DFT results

When the (130) surface of Ti2GeO6 (Ibam, No. 72) is calculated with r2SCAN+rVV10, the surface formation energy is 0.9 J/m².